DFT results

Crystal, Symmetry, Theory, Bulk modulus [GPa]
InScAlGaO6, R3, SevenNet-0 (machine-learned potential), 184